DFT results

Crystal, System, Theory, Remark, "EB(Hf 4f7/2) (adsorbate-free surface E_vac = 0, calibrated to one experimental line) [eV]"
amorphous HfO2 with 6.7 F per nm², "surface Hf atom (bonded to 5 O and F, and to Cl of the adsorbate; 3.4 Å below the adsorbate-free surface's top heavy atom) beside intact adsorbed ZrCl4, coverage 0.84 per nm²", HSE06 ΔSCF on r2SCAN+rVV10 geometries, "its lab check passed, but had no case like this; one small patch, and a learned potential made the glass; the surface is metastable, as it has a lower form; its calibration, in a metal, may not carry over; a bond of the surface opens; less sure for a transition metal in a compound", 22.50